DFT results

Q: What does SevenNet-0 (machine-learned potential) give for ZrTi2 (space group P6/mmm) (+1.5% biaxial strain in the (0001) plane, other dimensions held)?
A: The strain-induced change in total energy is 5.166 meV atom⁻¹ and the avg. in-plane stress (+ = tension) is 2.773 GPa.